otherwise clean Si(111)2×2 with adatoms, reaction Cl* + H* → HCl(g) (recombinative desorption) at an adatom and the nearest rest atom (Si-Cl and Ge-H), in-plane supercell area 1.54 nm² | rev-vdW-DF2//r2SCAN+rVV10 (remark: not checked against measurements) | reaction energy to the separated products: 1.92 eV | surface reaction energy excluding product desorption: 1.61 eV | E<sub>des</sub> (product): 0.31 eV
elementary step AlH(CH<sub>3</sub>)<sub>2</sub>Cl* + ScCl<sub>2</sub>* → AlH(CH<sub>3</sub>)Cl* + Sc(CH<sub>3</sub>)Cl<sub>2</sub>* on Al/Sc-terminated Al<sub>3</sub>Sc(111) | r2SCAN+rVV10//rev-vdW-DF2 (remark: this method puts whole depositions too far uphill) | ΔE<sub>rxn</sub> (species adsorbed separately): -0.08 eV
Al(CH<sub>3</sub>)Br* dissociation into AlBr* and CH<sub>3</sub>* on W(110) | rev-vdW-DF2 (remark: this method puts whole depositions too far uphill; a bond is so stretched that an adsorbate may be little more than its pieces) | ΔE<sub>rxn</sub> (species adsorbed separately): -0.06 eV
otherwise H-passivated Si(110) surface, reaction SiH2CH3* + H* → SiH2* + CH4(g) (elimination from an adsorbed fragment; the group's CH3 leaves with the other site's H) at two bonded surface atoms (Si-SiH2CH3 and Si-H), A<sub>cell</sub> = 1.25 nm² | RPBE//r2SCAN+rVV10 (remark: not checked against measurements; the path's product lies well above the lowest) | reaction energy (to the adsorbed products, before desorption): 1.90 eV